According to r2SCAN shifted to the HSE06 gap, tetragonal K3NpF8 [I4/mmm, no. 139] has a RI (long-wavelength limit) of 1.50, a high-frequency dielectric constant of 2.24, a refractive index n (λ = 589 nm) of 1.51, an optical birefringence (λ → ∞) of 0.007, a Δn(589 nm) of 0.008 and a constringence of 49.
According to r2SCAN+rVV10 shifted to the HSE06 gap, monoclinic C13H14BrNO [P21, no. 4] has a RI (long-wavelength limit) of 1.75, a high-frequency dielectric constant of 3.08, a refractive index n (λ = 589 nm) of 1.80, an optical birefringence (λ → ∞) of 0.301, a Δn(589 nm) of 0.345 and a constringence of 23.